tetragonal C1 Si1 in P4₂/mnm, -1.6% equibiaxial strain in (001)
functional: r2SCAN meta-GGA
perpendicular strain ε⊥ along the (001) normal: 0.544 %

hexagonal P1 Pt1 Sr1 in P6̄m2
functional: r2SCAN meta-GGA
mass density: 7.897 g/cm³
nearest-neighbor distance averaged over all atoms: 2.670 angstrom
a-axis lattice constant: 4.099 angstrom
lattice parameter c: 4.532 angstrom
average distance from the Pt site to its 3 nearest neighbors: 2.367 angstrom

tetragonal Al4 Mo1 Pt2 Rh1 in P4mm
functional: DFT (PBEsol)
lowest zone-center optical phonon frequency (negative if imaginary): 71.78 cm⁻¹

CuAu-ordered GaAlN₂
functional: DFT (PBEsol)
remark: without LO-TO splitting
top zone-centre optical mode: 687 cm⁻¹

trigonal As1 Ba1 P1 S8 Ti1 in P3
functional: r2SCAN meta-GGA
formation energy: -0.89 eV atom⁻¹

trigonal Cs3 F1 I2 in P3̄m1
functional: DD-r²SCANH
computed minimum vertical band gap: 6.349 eV

tetragonal In2 Pd1 in I4/mcm, +0.8% equibiaxial strain in (100)
functional: HSE06 hybrid DFT
D(E) averaged from about 0.2 eV below to about 0.2 eV above EF: 0.325 states/eV per atom

In2HfO5 in Cmcm
functional: r2SCAN meta-GGA
lowest zone-center optical phonon frequency (negative if imaginary): 77.54 cm⁻¹
direction-averaged lattice contribution to the thermal conductivity at 300 K: 7.484 W/(m K)
orientation-averaged phonon thermal conductivity at 300 K for isotopically pure material: 7.493 W/(m K)